First-principles data

With transition-state theory on rev-vdW-DF2//r²SCAN+rVV10, we obtain for the reaction [C7H17NO2Si]H* + MoO2Cl2 → [C7H17NO2Si]MoO2Cl* + HCl at a full inhibitor layer of (3-aminopropyl)triethoxysilane (bound by APTES + H* → SiC7H18NO2* + C2H6O; 1.4 per nm²), less one molecule per cell, on amorphous SiO2 surface with an OH density of 4.1 nm⁻² (1.45 nm² cell, gas at 10 Pa) (remark: not checked against measurements; one patch of a glass that a learned potential made; the slab has a lower form; with estimated vibrations) a base-10 logarithm of the per-site net rate in s⁻¹ at 250 °C, assuming no competing reactions of -3.0, a base-10 logarithm of the per-site net rate in s⁻¹ at 400 °C, assuming no competing reactions of -2.3 and a base-10 logarithm of the per-site net rate in s⁻¹ at 550 °C, assuming no competing reactions of -1.9.
With r²SCAN, we obtain for an O atom (bonded to 1 Ga and 3 Zn; to 1 Ga and 2 Zn without the defect; 3.75 Å from the defect) at an O vacancy (charge +2; the missing O was bonded to 1 In, 1 Ga and 1 Zn; nearest metals Zn at 2.2 Å, Ga at 2.5 Å, In at 2.7 Å, Ga at 3.2 Å and In at 3.4 Å) in amorphous InGaZnO4 generated with a cooling rate of 3 K/ps (remark: such values missed their lab check; a learned potential made the glass) a C_Q(¹⁷O) of 4.38 MHz and a ηQ of 0.52.